First-principles data

HSE06 run on monoclinic HfO2, pair made of a tantalum-on-hafnium substitution and a lanthanum-on-hafnium substitution, charge +1, spin 1/2, about C1 symmetry, nucleus: Hf with 7 O at 2.00 to 2.42 Å, 2.09 Å from the atom with the most spin (remark: the isotropic part lacks core polarization) finished: isotropic hyperfine coupling constant of ¹⁷⁷Hf = -24.9 MHz, axial part (A∥ − A_iso)/2 of the ¹⁷⁷Hf hyperfine tensor = -1.03 MHz